Computed values

| Compound | Space group | System | Method | Remark | Result |
|---|---|---|---|---|---|
| Rh$_{2}$Zn | I4/mmm, no. 139 | substitutional Al on the Zn site (Al$_{Zn}$), 1 out of 9 | DFT-PBEsol | - | cell parameter a 2.721 Å; c-axis length 10.86 Å; average distance from the impurity site to the 12 nearest atoms 2.663 Å; change in average atomic volume -0.064 % |
| SrAl$_{2}$O$_{4}$ | C2, no. 5 | - | DFT-PBEsol | - | cell parameter a 8.978 Å; unit-cell edge length b 5.071 Å; c-axis length 8.482 Å; ρ 3.544 g/cm3; mean distance to the closest neighbouring atom 1.862 Å; interaxial angle β in the conventional cell 93.72 deg |
| Rb$_{2}$TeSe$_{2}$ | Cc, no. 9 | - | DFT-r2SCAN | - | cell parameter a 8.010 Å; unit-cell edge length b 11.09 Å; c-axis length 8.091 Å |
| Nb$_{4}$N$_{5}$ | I4/m, no. 87 | substitutional Na on the Nb site (Na$_{Nb}$), 1 out of 16 | DFT-r2SCAN | - | cell parameter a 6.910 Å; c-axis length 4.279 Å; average distance from the impurity site to the 6 nearest atoms 2.259 Å; change in average atomic volume 0.856 % |
| Mg$_{3}$Zn$_{5}$O$_{8}$ | Pm, no. 6 | - | DFT-r2SCAN | - | cell parameter a 5.582 Å; unit-cell edge length b 3.226 Å; c-axis length 10.68 Å |
| Co$_{2}$GaAl | Fm$\bar{3}$m, no. 225 | - | DFT-PBEsol | - | cell parameter a 5.660 Å; ρ 7.861 g/cm3; mean distance to the closest neighbouring atom 2.451 Å; minimum nearest-neighbour distance 2.451 Å |
| TiIrCo$_{4}$ | F$\bar{4}$3m, no. 216 | substitutional Nb on the Ti site (Nb$_{Ti}$), doped with 12.5% niobium | DFT-PBEsol | - | cell parameter a 6.562 Å; average distance from the impurity site to the 16 nearest atoms 2.760 Å; change in average atomic volume 0.188 % |
| VTaNbC3 | I4mm | - | DFT-r2SCAN | - | cell parameter a 3.102 Å; c-axis length 13.22 Å; ρ 9.424 g/cm3; mean distance to the closest neighbouring atom 2.142 Å; minimum nearest-neighbour distance 2.116 Å |
| theta-Al$_{2}$Cu | I4/mcm, no. 140 | substitutional Mg on the Cu site (Mg$_{Cu}$), doped with 12.5% magnesium | DFT-r2SCAN | - | cell parameter a 6.063 Å; c-axis length 4.870 Å; average distance from the impurity site to the 10 nearest atoms 2.657 Å; change in average atomic volume 3.645 % |
| γ-Ni$_{2}$SiO$_{4}$ | - | substitutional Pd on the Ni site (Pd$_{Ni}$), 1 out of 8 | DFT-r2SCAN | - | cell parameter a 8.106 Å; average distance from the impurity site to the 6 nearest atoms 2.179 Å; change in average atomic volume 2.421 % |
| Cd$_{3}$HgTe$_{4}$ | Pmm2, no. 25 | substitutional Au on the Cd site (Au$_{Cd}$) (site 2 of 2), 1 out of 12 | DFT-r2SCAN | - | cell parameter a 4.615 Å; unit-cell edge length b 9.242 Å; c-axis length 6.545 Å; average distance from the impurity site to the 4 nearest atoms 2.730 Å; change in average atomic volume -1.142 % |
| wolframite-type NiMoO$_{4}$ | - | substitutional Cu on the Ni site (Cu$_{Ni}$), 1 out of 4 | DFT-r2SCAN | not the ground state | cell parameter a 4.583 Å; unit-cell edge length b 5.694 Å; c-axis length 4.847 Å; average distance from the impurity site to the 6 nearest atoms 2.058 Å; change in average atomic volume 0.517 % |
| C15 TiCr$_{2}$ | - | substitutional Na on the Ti site (Na$_{Ti}$), 1 out of 8 | DFT-r2SCAN | - | cell parameter a 6.849 Å; average distance from the impurity site to the 16 nearest atoms 2.900 Å; change in average atomic volume 1.129 % |
| Sr$_{2}$Zn$_{4}$SnSi$_{3}$ | P$\bar{4}$m2, no. 115 | - | DFT-r2SCAN | - | cell parameter a 4.376 Å; c-axis length 10.65 Å; ρ 5.210 g/cm3; mean distance to the closest neighbouring atom 2.679 Å; mean separation ⟨d⟩ between tin and its 4 closest neighbors 2.689 Å |
| HfTi$_{3}$C$_{2}$N$_{2}$ | C2/m, no. 12 | - | DFT-r2SCAN | - | cell parameter a 5.353 Å; unit-cell edge length b 3.090 Å; c-axis length 10.22 Å; ρ 7.465 g/cm3; mean distance to the closest neighbouring atom 2.157 Å; mean separation ⟨d⟩ between titanium and its 6 closest neighbors 2.157 Å |
| Sc$_{6}$Sb$_{2}$P | P$\bar{6}$2m, no. 189 | - | DFT-r2SCAN | - | cell parameter a 7.576 Å; c-axis length 3.904 Å |